DFT (r2SCAN) run on Pd3Ni3Ag2AuSn6 in R3, No. 146 finished: ρ = 9.919 g/cm3, mean nearest-neighbour (NN) spacing = 2.652 Å, lattice parameter a = 7.549 Å, lattice parameter c = 16.49 Å, d_avg (Sn site to first-shell neighbours) = 2.797 Å
PET-MAD-S 1.6 (machine-learned potential) run on Cs4AuI2Cl in P-1, No. 2 finished: bulk modulus = 10 GPa
EAM (force field) run on hcp Cu finished: G_VRH = 45.02 GPa, Hill-averaged Young's modulus = 122.2 GPa, elastic stiffness constant C11 = 221.3 GPa, elastic stiffness constant C12 = 127.5 GPa, elastic stiffness constant C13 = 80.80 GPa, elastic stiffness constant C33 = 265.0 GPa [expt.: Cu (Fm-3m): shear modulus 44 GPa (approximate value), Young's modulus 117 GPa (bulk material)]
DFT (LDA) run on In4AlPAs4 in Cm, No. 8, +2% isotropic strain within the (001) plane finished: computed bandgap energy = 0.00 eV